When BiSb3S6 (space group P21/m, no. 11) is calculated with r²SCAN+rVV10, the crystal density is 5.10 g/cm³, the energy above the convex hull of competing phases is 22 meV/atom and the cohesive energy is 3.27 eV/atom.

When Cu64S (space group Fm-3m, no. 225) (non-spin-polarized) is calculated with r²SCAN, the crystal density is 8.99 g/cm³, the cohesive energy is 3.84 eV/atom and the density of states at the Fermi level is 0.278 per eV per atom.

When H12O4HfNbF12 (space group P-1, no. 2) is calculated with r²SCAN+rVV10, the crystal density is 3.19 g/cm³, the energy above the convex hull of competing phases is 48 meV/atom and the cohesive energy is 4.24 eV/atom.

When Al2SiTe (space group I-42d, no. 122) is calculated with r²SCAN, the crystal density is 3.30 g/cm³, the energy above the convex hull of competing phases is 36 meV/atom and the cohesive energy is 3.73 eV/atom.

We ran r²SCAN0 on Rh8Ga7MnF48 (space group P-1, no. 2) and found that its crystal density is 5.11 g/cm³ and its energy above the convex hull of competing phases is 15 meV/atom.

When IrZn16Sn15As24N8 (space group P1) is calculated with r²SCAN, the crystal density is 5.96 g/cm³, the energy above the convex hull of competing phases is 123 meV/atom, the cohesive energy is 3.03 eV/atom and the density of states at the Fermi level is 0.07 per eV per atom.

Experimentally, CuSrO2 (Cmcm) has a density of 5.32 g/cm³ (single crystal, X-ray density). We ran r²SCAN on CuSrO2 (space group Cmcm, no. 63) and found that its crystal density is 5.34 g/cm³, its energy above the convex hull of competing phases is -10 meV/atom and its cohesive energy is 4.78 eV/atom.

We ran r²SCAN on AuK2P (space group Cmcm, no. 63) and found that its crystal density is 4.54 g/cm³, its energy above the convex hull of competing phases is -60 meV/atom and its cohesive energy is 2.73 eV/atom.

Measurements on NbTe2 (C2/m) find a density of 7.37 g/cm³ (monoclinic, distorted octahedral). We ran rev-vdW-DF2 on 1T''-niobium(IV) telluride and found that its crystal density is 7.35 g/cm³, its energy above the convex hull of competing phases is -53 meV/atom and its density of states at the Fermi level is 0.40 per eV per atom.

We ran PBEsol on SnTi3N2 (space group P63/mmc, no. 194) and found that its crystal density is 6.50 g/cm³, its energy above the convex hull of competing phases is 23 meV/atom and its density of states at the Fermi level is 0.62 per eV per atom.

Measurements on ZnS (wurtzite, P63mc) find a density of 4.0859 g/cm³ (298 K, X-ray diffraction). Measurements on ZnS (zinc blende, F-43m) find a cohesive energy of 609 kJ/mol. When 4H-zinc(II) sulfide is calculated with r²SCAN, the crystal density is 4.13 g/cm³, the energy above the convex hull of competing phases is -598 meV/atom and the cohesive energy is 3.19 eV/atom.

When CaIr4Zn8 (space group I4/mmm) is calculated with r²SCAN, the crystal density is 10.86 g/cm³, the energy above the convex hull of competing phases is -2 meV/atom, the cohesive energy is 3.62 eV/atom and the density of states at the Fermi level is 0.33 per eV per atom.

When Li2Mn2(PO4)3 (space group P-1) is calculated with r²SCAN+U, the crystal density is 3.13 g/cm³ and the energy above the convex hull of competing phases is 22 meV/atom.

When Cu4NiHo (space group P-6m2, no. 187) is calculated with r²SCAN, the crystal density is 9.43 g/cm³, the energy above the convex hull of competing phases is -6 meV/atom and the density of states at the Fermi level is 0.50 per eV per atom.

We ran r²SCAN+rVV10 on SnHfO3 (space group Amm2, no. 38) and found that its crystal density is 8.14 g/cm³, its energy above the convex hull of competing phases is 182 meV/atom and its cohesive energy is 6.46 eV/atom.

We ran r²SCAN on Sc31SbO64 (space group Cm, no. 8) and found that its crystal density is 4.13 g/cm³, its energy above the convex hull of competing phases is 117 meV/atom and its cohesive energy is 6.28 eV/atom.